Computed values

Compound & Space group & Method & Remark & Result \\
\hline
FePbRu$_2$ & Fm$\bar{3}$m, cubic & PET-OMat-S (machine-learned potential) & - & bulk modulus 189 GPa \\
Be$_3$O$_3$SeZn & Pm, monoclinic & PBEsol & doubtful & hole effective mass (harmonic mean over directions) 0.414 m₀ \\